First-principles data

compound & space group & functional & lowest optical phonon at the zone centre (negative if imaginary) [cm⁻¹] \\
\hline
WTiRu2O8 & P2/m, no. 10 & PET-MAD-S 1.6 (machine-learned potential) & 81.48 \\
wurtzite gallium antimonide & P63mc, no. 186 & PET-OMat-S (machine-learned potential) & 40.24 \\